Computed values

Sr<sub>2</sub>ZnSbAs [Cmc2<sub>1</sub>] was studied in r2SCAN+rVV10, where its B/G equals 1.42, its longitudinal elastic wave velocity (v<sub>l</sub>) equals 3.99 km s⁻¹, its shear wave velocity equals 2.40 km s⁻¹, its mean sound velocity v<sub>m</sub> equals 2.66 km s⁻¹, its Debye temperature (Θ<sub>D</sub>) equals 256 K and its lower limit of lattice thermal conductivity equals 0.51 W m⁻¹ K⁻¹.